Computed values

YNiIr2B (P4/mmm) was studied in r2SCAN, where its second-order elastic constant C11 equals 407 GPa, its second-order elastic constant C12 equals 147 GPa, its second-order elastic constant C13 equals 115 GPa, its second-order elastic constant C33 equals 322 GPa, its second-order elastic constant C44 equals 58.6 GPa and its second-order elastic constant C66 equals 94.7 GPa.

Within r2SCAN, Mg7(PO4)2(OH)8 (P2_1/c) is found to have a second-order elastic constant C44 of 53.2 GPa, a second-order elastic constant C55 of 48.9 GPa, a second-order elastic constant C66 of 65.3 GPa, a second-order elastic constant C15 of -8.6 GPa, a second-order elastic constant C25 of -8.7 GPa and a second-order elastic constant C35 of -19.3 GPa.